Computed values

When kesterite copper zinc germanium selenide is calculated with r2SCAN with independent particles and HSE06's gap, the absorption coefficient at 1550 nm is 0.00 per μm.
When Ba3CuZnSb3 in No. 174 is calculated with r2SCAN with independent particles and HSE06's gap, the absorption coefficient at 1550 nm is 0.19 per μm.